Calculated properties

Task: estimate the r2SCAN result for ordered ZnTe0.25Se0.5S0.25 [I-42m, No. 121].
Answer: magnetic moment per atom 0.0 Bohr magnetons per atom

Q: What does r2SCAN give for Co5Ga [C2/m]?
A: The magnetic moment per atom is 1.4 Bohr magnetons per atom.